First-principles data

According to vdW-DF-cx, a free-standing 2D crystal of Pt₄S₃Se₅ [Pm] (1 layer thick) (remark: doubtful: it includes the strain energy of another functional's geometry) has a formation energy from the elements of -0.27 eV/atom.